First-principles data

monoclinic K$_{2}$InCoO$_{4}$ in Cm, No. 8
functional: r2SCAN
highest phonon frequency at q = 0 for the cell used in the calculation: 627.4 cm⁻¹
largest local spin magnetic moment μ$_{spin}$: 1.718 Bohr magnetons

LaScO4 in Cm
functional: r2SCAN
highest phonon frequency at q = 0 for the cell used in the calculation: 829.1 cm⁻¹

monoclinic SrCa$_{5}$Ga$_{4}$As$_{8}$ in C2, No. 5
functional: HSE06
highest phonon frequency at q = 0 for the cell used in the calculation: 257.6 cm⁻¹
enthalpy of mixing ΔH$_{mix}$ from the C2/c end members Ca$_{3}$Ga$_{2}$As$_{4}$ and Sr$_{3}$Ga$_{2}$As$_{4}$: 13.99 meV atom⁻¹

RbScGeBr5Cl in P1
functional: r2SCAN
highest phonon frequency at q = 0 for the cell used in the calculation: 284.4 cm⁻¹
enthalpy of mixing ΔH$_{mix}$ from the P312 end members RbScGeCl$_{6}$ and RbScGeBr$_{6}$: -0.960 meV atom⁻¹

tetragonal Sc$_{2}$MnAgC in P4/mmm, No. 123, +1.5% [001] uniaxial strain, lateral dimensions fixed
functional: MACE-MPA-0 (machine-learned potential)
highest phonon frequency at q = 0 for the cell used in the calculation: 551.1 cm⁻¹
E(ε) − E(0): 1.309 meV atom⁻¹
uniaxial tensile stress (negative in compression): 1.685 GPa

rhombohedral ZnPtO$_{3}$ in R3c, No. 161
functional: HSE06
highest phonon frequency at q = 0 for the cell used in the calculation: 692.1 cm⁻¹

rhombohedral NiAu in R$\bar{3}$m, No. 166
functional: MACE-MPA-0 (machine-learned potential)
highest phonon frequency at q = 0 for the cell used in the calculation: 209.4 cm⁻¹

monoclinic LaTaO$_{4}$ in C2/c, No. 15
functional: r2SCAN
highest phonon frequency at q = 0 for the cell used in the calculation: 802.9 cm⁻¹

monoclinic Be$_{2}$Ge$_{2}$PBi$_{3}$ in C2, No. 5
functional: r2SCAN
highest phonon frequency at q = 0 for the cell used in the calculation: 570.2 cm⁻¹

tetragonal MgAu$_{2}$GeS$_{4}$ in I$\bar{4}$, No. 82
functional: MACE-MPA-0 (machine-learned potential)
highest phonon frequency at q = 0 for the cell used in the calculation: 304.3 cm⁻¹

Li3SbSe4 in I-42m
functional: r2SCAN
highest phonon frequency at q = 0 for the cell used in the calculation: 354.8 cm⁻¹

pyrochlore In$_{2}$Ge$_{2}$O$_{7}$
functional: PBEsol
highest phonon frequency at q = 0 for the cell used in the calculation: 784.6 cm⁻¹

monoclinic Cd$_{3}$PbSn$_{2}$S$_{6}$ in Pm, No. 6
functional: r2SCAN
highest phonon frequency at q = 0 for the cell used in the calculation: 282.7 cm⁻¹

tetragonal Mg$_{2}$ZnCdO$_{4}$ in I$\bar{4}$, No. 82
functional: HSE06
highest phonon frequency at q = 0 for the cell used in the calculation: 549.2 cm⁻¹
enthalpy of mixing ΔH$_{mix}$ from the I$\bar{4}$2d end members MgCdO$_{2}$ and MgZnO$_{2}$: 10.98 meV atom⁻¹

MnCoNi4 in Pmm2
functional: MEAM (force field)
highest phonon frequency at q = 0 for the cell used in the calculation: 310.1 cm⁻¹

monoclinic GaBiTeSe in Cm, No. 8
functional: SG4
highest phonon frequency at q = 0 for the cell used in the calculation: 134.5 cm⁻¹

cubic CdSe in Fm$\bar{3}$m, No. 225
functional: HSEsol
highest phonon frequency at q = 0 for the cell used in the calculation: 161.2 cm⁻¹

monoclinic Sr$_{9}$P$_{5}$N in Cm, No. 8
functional: PET-OMat-S (machine-learned potential)
highest phonon frequency at q = 0 for the cell used in the calculation: 310.2 cm⁻¹

InGaO3 in Cmc21
functional: SevenNet-0+D3(BJ) (machine-learned potential)
highest phonon frequency at q = 0 for the cell used in the calculation: 669.8 cm⁻¹

SrCaAuSb in I-4m2
functional: r2SCAN
highest phonon frequency at q = 0 for the cell used in the calculation: 191.8 cm⁻¹
enthalpy of mixing ΔH$_{mix}$ from the Fm$\bar{3}$m end members Sr$_{2}$AuSb and Ca$_{2}$AuSb: 14.92 meV atom⁻¹

monoclinic InAlTeS$_{2}$ in Cm, No. 8
functional: r²SCAN+D3(BJ)
highest phonon frequency at q = 0 for the cell used in the calculation: 471.6 cm⁻¹

triclinic AgMnInTe$_{3}$ in P1, No. 1, ε$_{biax}$ = -1.5% in the (100) plane
functional: PET-OMat-S (machine-learned potential)
highest phonon frequency at q = 0 for the cell used in the calculation: 191.4 cm⁻¹
E(ε) − E(0): 2.023 meV atom⁻¹
half-trace of the in-plane stress tensor (compression negative): -0.631 GPa

cubic LiNi$_{3}$ in Pm$\bar{3}$m, No. 221
functional: PET-OMat-S (machine-learned potential)
highest phonon frequency at q = 0 for the cell used in the calculation: 481.0 cm⁻¹

Hf4NbMo in Cmmm
functional: SevenNet-0 (machine-learned potential)
remark: doubtful: it relaxed to a cell whose proportions differ from the given one's by over 8%
highest phonon frequency at q = 0 for the cell used in the calculation: 176.8 cm⁻¹
enthalpy of mixing ΔH$_{mix}$ from the Cmmm end members Hf$_{5}$Mo and Nb$_{5}$Mo: 38.52 meV atom⁻¹

MgFe2O3 in Immm
functional: MACE-MPA-0 (machine-learned potential)
highest phonon frequency at q = 0 for the cell used in the calculation: 427.7 cm⁻¹

TiNb2 in P63/mmc
functional: PET-OMat-S (machine-learned potential)
highest phonon frequency at q = 0 for the cell used in the calculation: 249.8 cm⁻¹

post-perovskite MgGeO3 in Cmcm
functional: PBEsol
highest phonon frequency at q = 0 for the cell used in the calculation: 726.8 cm⁻¹

tetragonal Cs$_{4}$Ca$_{4}$SbPAs$_{2}$ in I4mm, No. 107
functional: r2SCAN
highest phonon frequency at q = 0 for the cell used in the calculation: 248.7 cm⁻¹
enthalpy of mixing ΔH$_{mix}$ from the P4mm end members Cs$_{2}$Ca$_{2}$PAs and Cs$_{2}$Ca$_{2}$SbAs: 1.532 meV atom⁻¹

cubic Na$_{3}$AgCl$_{3}$Br in Pm$\bar{3}$m, No. 221
functional: r²SCAN+D3(BJ)-ATM
highest phonon frequency at q = 0 for the cell used in the calculation: 218.5 cm⁻¹
enthalpy of mixing ΔH$_{mix}$ from the Pm$\bar{3}$m end members Na$_{4}$Cl$_{3}$Br and Ag$_{4}$Cl$_{3}$Br: 10.45 meV atom⁻¹

tetragonal Y$_{2}$Sc$_{4}$In$_{2}$PN in I4/mmm, No. 139
functional: SevenNet-l3i5 (machine-learned potential)
highest phonon frequency at q = 0 for the cell used in the calculation: 476.6 cm⁻¹

tetragonal Zr$_{2}$Rh$_{2}$AsP in P$\bar{4}$m2, No. 115
functional: r2SCAN
highest phonon frequency at q = 0 for the cell used in the calculation: 291.8 cm⁻¹
enthalpy of mixing ΔH$_{mix}$ from the F$\bar{4}$3m end members ZrRhAs and ZrRhP: 4.460 meV atom⁻¹

TaMo2WN2 in P4mm
functional: SevenNet-l3i5 (machine-learned potential)
highest phonon frequency at q = 0 for the cell used in the calculation: 582.0 cm⁻¹